r²SCAN+rVV10 gives cubic Rb3Sb(331) (remark: perhaps lowered by a distortion) an E_surf of 0.30 J m-2. DFT (PBE) gives the (001) surface of CsNi5SnSe2 (P4/mmm) (no spin) an E_surf of 0.20 J m-2. r²SCAN+rVV10 predicts that Cs3LuAs2(101) (Immm) (remark: perhaps lowered by a distortion) has an E_surf of 0.18 J m-2. r²SCAN+rVV10 predicts that HgSnCl6(11-20) (P312) has an E_surf of 0.27 J m-2. DFT (PBE) gives ThOsSi(001) (P4/nmm) an E_surf of 0.67 J m-2. DFT (PBE) gives the (0001) surface of LaCu2 (P6/mmm) an E_surf of 1.02 J m-2. r²SCAN+rVV10 predicts that ThCu2Sb2(0001) (P-3m1) has an E_surf of 0.43 J m-2. r²SCAN+rVV10 predicts that AcPt3S4(211) (Pm-3n) (alternative termination) has an E_surf of 1.10 J m-2. r2SCAN meta-GGA predicts that the (201) surface of IrPtSi (Pnma) has an E_surf of 2.10 J m-2. r2SCAN meta-GGA predicts that LaCu(110) (Pm-3m) has an E_surf of 0.80 J m-2. DFT (PBE) predicts that B2 LaMg(100) (Pm-3m) has an E_surf of 0.83 J m-2. r²SCAN+rVV10 gives BaAuAs(10-12) (P63/mmc) an E_surf of 0.77 J m-2. r2SCAN meta-GGA gives AgTe(311) (Fm-3m) an E_surf of 0.30 J m-2. r²SCAN+rVV10 predicts that Yb2MgSi2(211) (P4/mbm) has an E_surf of 1.32 J m-2. r²SCAN+rVV10 gives CsYZnSe3(010) (Cmcm) an E_surf of 0.38 J m-2. r²SCAN+rVV10 gives CaCuSb(10-12) (P63/mmc) an E_surf of 0.93 J m-2.